Simulation summary

RhCuF6 (R-3) | r2SCAN | on-site magnetic moment m_Cu 0.99 Bohr magnetons | on-site magnetic moment m_Rh 0.35 Bohr magnetons | on-site magnetic moment m_F 0.10 Bohr magnetons
NiCu2F6 (C2/m) | r2SCAN+U | formation energy -2.0 eV per atom
C13H16N4OS (P-1) | r2SCAN+rVV10 | N 2p PDOS per atom integrated over occupied states 3.1 | occupied N 2p band center relative to the valence band maximum -5.35 eV | S 3p PDOS per atom integrated over occupied states 4.4 | occupied S 3p band center relative to the valence band maximum -1.40 eV
Al3AuPd2 (P4/mmm) | r2SCAN | interband contribution to ε_2 at 3 eV 11 | interband contribution to ε_2 at 5 eV 4.9